At the DFT-LDA level, CuTi4Al5 (P4/mmm) (remark: doubtful: it includes the strain energy of another functional's geometry) shows a formation energy from the elements of -0.39 eV/atom.
At the PET-MAD-S 1.6 (machine-learned potential) level, SrCaTi4O10 (P1, no. 1) (-2% equibiaxial strain in (100)) shows a strain energy of 6.054 meV/atom and an average in-plane stress (σxx + σyy)/2 (tensile > 0) of -3.878 GPa.
According to optB86b-vdW, Pt7Co (Fm-3m) (remark: doubtful) has a magnetic moment per atom of 0.47 μB per atom.
According to r2SCAN meta-GGA, Ag2InGaS4 (I-42m, no. 121) has a C33 of 87.25 GPa, a C44 of 22.65 GPa, a Poisson's ratio (Voigt–Reuss–Hill average) of 0.370, a polycrystalline longitudinal sound velocity of 4.311 km/s, a shear sound speed (polycrystalline) of 1.956 km/s and a ΘD (elastic) of 231.2 K.